{"formula": "gas-phase oxidative addition Ir(acac)(CO) + N2H4 → Ir(acac)(NH2)2(CO)", "case": "acac: acetylacetonate", "xc": "PBE0-D3(BJ)//ωB97X-D3(BJ)", "remark": "the same calculation in ωB97M-V missed its lab check on activation energies; spin-contaminated", "activation enthalpy at 298 K (from separated reactants, singlet path) [kJ/mol]": -0.8}
{"formula": "a free-standing (-201) film of 6 cation layers cut from β (C2/m) Ga2O3", "case": "indexed on a 12.2 × 3.0 × 5.8 Å cell, 2×1 cell, with 4 HF taken up on each face per 45 Å² cell", "xc": "r²SCAN+rVV10", "remark": "not checked against measurements", "mean bond length of F bound to 1 cation (at the surface) [Å]": 1.90, "mean Bader charge of F bound to 1 cation (at the surface) [e]": -0.77, "mean bond length of F bound to 2 cations (at the surface) [Å]": 1.96, "mean Bader charge of F bound to 2 cations (at the surface) [e]": -0.76, "mean bond length of F bound to 3 cations (at the surface) [Å]": 2.07, "mean Bader charge of F bound to 3 cations (at the surface) [e]": -0.79}
{"formula": "Si(100)-(2×1) with one OH and one H on each dimer (OH all on the same side of the row) and adsorbed BH3", "case": "undissociated, 0.85 molecules/nm²", "xc": "HSE06-D3//r²SCAN+rVV10", "remark": "not checked against measurements", "adsorption energy (against half a free B2H6 molecule) [eV]": -0.11}
{"formula": "rs-Al0.67Sc0.33N with 8.33 cation% La", "case": "no applied stress, one SQS realization with cell contents Al28Sc16La4N48", "xc": "LDA", "remark": "not checked against measurements", "lattice constant a [Å]": 4.324}